Calculated properties

Within PBEsol, Ir3VCa2 (10-10) (No. 194) (film 14.2 angstroms in thickness) is found to have a N(E) within ~0.2 eV of EF of 0.692 states/eV per atom.
AlAg2F5 (1 0 0) (No. 71) (film 9.2 angstroms in thickness) was studied in AM05, where its ionization energy equals 6.1 eV.
Hafnium replacing rhodium (HfRh) in A15 RhCr3 (doped with 25% hafnium) was studied in vdW-DF3-opt1, where its N(E) within ~0.4 eV of EF equals 1.231 states/eV per atom.
Within HSE06, Ag3NiHf2 (1 1 0) (No. 99) (film 4.8 angstroms in thickness) (remark: doubtful: it includes the strain energy of another functional's geometry) is found to have a γ_surf of 1.4 J m-2.
Within PBEsol, Cu6Pd5Fe (0 0 1) (No. 71) (film 11.5 angstroms in thickness) is found to have a net spin moment of 0.3 μB/atom.
A neutral strontium vacancy (VSr) in AlFeSr2O6 (No. 123) (supercell of 40 atoms) was studied in PBEsol (remark: doubtful), where its M_tot per cell equals 14.82 μB.
MgSrBa2 (1 1 0) (No. 99) (film 12.0 angstroms in thickness) was studied in PBEsol, where its electron work function equals 2.5 eV.
Chlorine replacing tellurium (ClTe) in Pb3SeTe2 (No. 71) (doped with 25% chlorine) was studied in HSE06, where its calculated largest gap near EF equals 0.670 eV and its calculated E_LUMO − E_HOMO equals 0.000 eV.
Within HSE06, a neutral copper-on-zinc antisite (CuZn) (4-fold site) in AlZn3Cu4Ca2 (No. 115) (supercell of 30 atoms) is found to have a N(E) within ~0.4 eV of EF of 0.359 states/eV per atom.
Magnesium replacing calcium (MgCa) in Pd6NbCa (No. 123) (1 out of 4) was studied in BEEF-vdW, where its substitution energy E_sub equals 0.2 eV.
The (100) surface of ScNi2P2 (I4/mmm) (7.4 Å film) was studied in HSE03, where its N(E) within ~0.2 eV of EF equals 0.335 states/eV per atom.
Within r2SCAN, InAg2Y3 (1 0 1) (No. 123) (film 10.3 angstroms in thickness) is found to have an electron work function of 3.4 eV.